Calculated properties

## amorphous In-Zn oxide (In:Zn = 1:1), O atom (neighbours Zn at 1.92 Å (which has 4 O), In at 2.10 Å (5 O), In at 2.25 Å (7 O)), defect-free, quenched sample 7, 1 eV broadening, energy scale calibrated to ZnO's measured peak
r2SCAN with half a core hole results
remark: such values missed their lab check; a learned potential made the glass
leading-edge position of the O K-edge XAS at σ_abs = 0.25 Mb: 530.62 eV
spectral centroid Ec of the oxygen K-edge absorption in the range 528 to 548 eV: 538.40 eV
O K-edge XAS peak position (1st of 4 peaks): 532.6 eV
O K-edge absorption peak energy (2nd of 4 peaks): 536.3 eV
O K-edge photoabsorption peak location (no. 3 of 4): 541.4 eV
O K-edge XAS peak position (4th of 4 peaks): 546.7 eV